At the r2SCAN level, Hf$_{6}$CoAs$_{2}$ (P$\bar{6}$2m, no. 189) shows a N(E$_{F}$) of 0.53 per eV per atom.
At the r2SCAN+U level, Ba2AcUO6 (P21/c) shows a Bader partial charge averaged over Ba sites of 1.57 e, a Bader partial charge averaged over Ac sites of 2.24 e, a Bader partial charge averaged over U sites of 2.78 e and a Bader partial charge averaged over O sites of -1.36 e.
At the r2SCAN+rVV10 shifted to the HSE06 gap level, TlBaPaS$_{4}$ (I4mm, no. 107) shows an ordinary refractive index at 589 nm of 2.65 and a refractive index n in the crystallographic c direction at λ = 589 nm of 2.75.
According to r2SCAN+rVV10, PbHS (P2$_{1}$/c, no. 14) has an occupied S 3p band centre relative to the VBM of -1.94 eV.
At the r2SCAN level, Rh$_{2}$Pt$_{6}$Cu (C2/m, no. 12) shows a magnetic ordering (Curie) temperature of 234 K, a mean-field critical temperature of 316 K, a Weiss constant θ of 244 K and a width of the magnon spectrum of 618 meV.
According to r2SCAN, NH$_{4}$B$_{3}$O$_{5}$ (C2/c, no. 15) has an average Bader volume per N atom of 14.7 Å³, an average Bader volume per H atom of 2.5 Å³, an average Bader volume per B atom of 1.3 Å³ and an average Bader volume per O atom of 13.7 Å³.
According to r2SCAN+U, CaW$_{2}$O$_{6}$ (C2/m, no. 12) has a shear modulus μ of 47.8 GPa, an E-modulus of 125 GPa, a lateral contraction ratio ν of 0.31, a crystal density of 7.02 g/cm3, a bulk modulus of 93.6 GPa and a universal elastic anisotropy index of 1.1.
According to HSE06, Rb$_{2}$InAt$_{6}$O$_{18}$ (R$\bar{3}$, no. 148) has a calculated VBM–CBM gap of 0.0 eV.
At the r2SCAN+U level, MnGaNbO$_{6}$ (P4$_{2}$nm, no. 102) shows a stiffness coefficient c$_{11}$ of 294 GPa, a stiffness coefficient c$_{12}$ of 198 GPa, a stiffness coefficient c$_{13}$ of 160 GPa, a stiffness coefficient c$_{33}$ of 467 GPa, a stiffness coefficient c$_{44}$ of 120 GPa and a stiffness coefficient c$_{66}$ of 211 GPa.
At the r2SCAN level, KNO (C2/m) shows an energy above hull (E$_{hull}$) of 22 meV/atom, a cohesive energy per atom of 3.67 eV atom⁻¹ and a crystal density of 2.45 g/cm3.
According to r2SCAN, Mg4FeRh5 (P4/mmm) has an unscreened free-electron (Drude) plasma energy of 5.75 eV, a smallest principal Drude plasma energy ħω_p of 4.07 eV, an energy of the lowest plasmon mode of 15.36 eV, a LSPR quality factor −ε′/ε″ (λ = 633 nm) of 0.25, an α$_{s}$ (opaque sample) of 36 % and a luminous transmittance T$_{lum}$ for a 10 nm thin film of 27 %.
At the r2SCAN level, NbMoRhIr (Pmmm, no. 47) shows a Nb 4d partial density of states at the Fermi level per eV per Nb atom of 0.67, a Mo 4d partial density of states at the Fermi level per eV per Mo atom of 1.07, a Rh 4d partial density of states at the Fermi level per eV per Rh atom of 0.42 and an Ir 5d partial density of states at the Fermi level per eV per Ir atom of 0.44.
According to r2SCAN+rVV10, chromium antimony triselenide (P2$_{1}$/m, no. 11) has a shear modulus μ of 18.7 GPa, an E-modulus of 47.7 GPa, a lateral contraction ratio ν of 0.28, a crystal density of 5.63 g/cm3, a bulk modulus of 31.9 GPa and a universal elastic anisotropy index of 2.3.
According to r2SCAN+rVV10, Tl$_{2}$BeBr$_{4}$ (P2$_{1}$/m, no. 11) has a shear modulus μ of 7.3 GPa, an E-modulus of 19.3 GPa, a lateral contraction ratio ν of 0.33, a crystal density of 5.89 g/cm3, a bulk modulus of 18.3 GPa and a universal elastic anisotropy index of 2.6.
According to r2SCAN, Ca$_{3}$Ag$_{7}$Zn$_{4}$ (C2/m, no. 12) has a N(E$_{F}$) of 0.40 per eV per atom.
According to r2SCAN, Au1 Dy1 Ni4 (F-43m, cubic) has a real part of the dielectric function at 633 nm of -10 and an imaginary permittivity ε″ at 633 nm of 26.
According to r2SCAN, BaZnGa2 (R-3m) has a real part of the dielectric function at 633 nm of -0.35 and an imaginary permittivity ε″ at 633 nm of 13.
At the r2SCAN level, SrCaAg2 (Pmma) shows a formation enthalpy of -0.3 eV atom⁻¹.
According to r2SCAN, Y4NpN5 (I4/m) has a calculated VBM–CBM gap of 0.0 eV.
According to r2SCAN+rVV10, SrAu2SiS4 (I222) has a compression modulus of 37 GPa.
At the r2SCAN level, V$_{12}$AuGe$_{3}$ (Pmmm, no. 47) shows a Ge 4p orbital occupancy per atom of 3.3 and an occupied Ge 4p band centre relative to E$_{F}$ of -3.68 eV.
According to r2SCAN, BaLaRu2Ge2 (P4mm) has a λ$_{dip}$ (reflectance) of 440 nm and a dip reflectance of 38 %.
At the r2SCAN shifted to the HSE06 gap level, YCrS$_{3}$ (Pnma, no. 62) shows a long-wavelength limit of the optical refractive index n$_{∞}$ of 3.09, a clamped-ion dielectric permittivity ε(∞) of 9.55, an index of refraction at 589 nm of 3.77, an optical birefringence (λ → ∞) of 0.218, a 589 nm birefringence of 0.556 and a photon energy hν at the 1 per micron onset of direct absorption of 1.72 eV.
At the r2SCAN level, La$_{6}$ZnSi$_{2}$ (Immm, no. 71) shows a volume per atom of 30 A^3/atom.